First-principles data

sublimation Sb2Cl10(s) → Sb2Cl10(g) (SMILES [Cl][Sb-]1([Cl])([Cl])([Cl])[Cl+][Sb-]([Cl])([Cl])([Cl])([Cl])[Cl+]1), molecular crystal, space group P21/c, 4 formula units per primitive cell by rev-vdW-DF2 (remark: this method missed its lab check on differences between like compounds) => change in zero-point energy on sublimation -1.9 kJ/mol
reaction (1/2) Al2I6(cr) → AlI3(g), molecular crystal, space group P21/c, 2 formula units per primitive cell by rev-vdW-DF2 (remark: this method missed its lab check on differences between like compounds) => change in zero-point energy on sublimation -1.4 kJ/mol
reaction (1/2) Ta2I10(cr) → TaI5(g), molecular crystal, space group P-1, 1 formula unit per primitive cell, hypothetical packing copied from the Nb analogue by rev-vdW-DF2 (remark: this method missed its lab check on differences between like compounds) => change in zero-point energy on sublimation -1.4 kJ/mol
sublimation Al2(OSiMe3)2Cl4(s) → Al2(OSiMe3)2Cl4(g), molecular crystal, space group P21/c, 2 formula units per primitive cell by rev-vdW-DF2 (remark: this method missed its lab check on differences between like compounds) => change in zero-point energy on sublimation -3.6 kJ/mol
sublimation Cu2(iPr-amd)2(s) → Cu2(iPr-amd)2(g), molecular crystal, space group C2/c, 4 formula units per primitive cell by rev-vdW-DF2 (remark: this method missed its lab check on differences between like compounds) => change in zero-point energy on sublimation -2.8 kJ/mol
sublimation Zn2(C6H12NS2)4(s) → Zn2(C6H12NS2)4(g) (C6H12NS2 has SMILES CCN(C(=S)[S-])C(C)C), molecular crystal, space group P21/c, 2 formula units per primitive cell by rev-vdW-DF2 (remark: this method missed its lab check on differences between like compounds) => change in zero-point energy on sublimation -2.1 kJ/mol
sublimation 1/2 Al2(C6H11O)2Cl4(s) → AlC6Cl2H11O(g) (C6H11O has SMILES [O-]C1CCCCC1), molecular crystal, space group P-1, 1 formula unit per primitive cell by rev-vdW-DF2 (remark: this method missed its lab check on differences between like compounds) => change in zero-point energy on sublimation -4.8 kJ/mol
solid Zn(Me)2, molecular crystal, space group P21/c, 4 formula units per primitive cell by rev-vdW-DF2 (remark: this method missed its lab check on differences between like compounds) => change in zero-point energy on sublimation -3.1 kJ/mol
solid Co(C8H12)(C9H7) (C8H12 has SMILES CC1=C(C)C(C)=C1C, C9H7 has SMILES c1cc[c-]2cccc2c1), molecular crystal, space group P21, 2 formula units per primitive cell by rev-vdW-DF2 (remark: this method missed its lab check on differences between like compounds) => change in zero-point energy on sublimation -4.1 kJ/mol
sublimation Ga2(C2H6NO)2(Me)4(s) → Ga2(C2H6NO)2(Me)4(g) (C2H6NO has SMILES CN(C)[O-]), molecular crystal, space group P21/c, 2 formula units per primitive cell by rev-vdW-DF2 (remark: this method missed its lab check on differences between like compounds) => change in zero-point energy on sublimation -4.2 kJ/mol
sublimation 1/3 Cu3(C5HF6N2)3(s) → CuC5F6HN2(g) (C5HF6N2 has SMILES FC(F)(F)c1cc(C(F)(F)F)[n-]n1), molecular crystal, space group P-1, 2 formula units per primitive cell by rev-vdW-DF2 (remark: this method missed its lab check on differences between like compounds) => change in zero-point energy on sublimation -6.6 kJ/mol
sublimation 1/2 Ga2(mmp)2(Me)4(s) → GaC7H17O2(g), molecular crystal, space group P21/c, 2 formula units per primitive cell, hypothetical packing copied from the In analogue by rev-vdW-DF2 (remark: this method missed its lab check on differences between like compounds) => change in zero-point energy on sublimation -5.1 kJ/mol